hybrid DFT (HSE06) gives ZnSc2HfO6 (R-3, no. 148) a calculated band gap of 6.08 eV.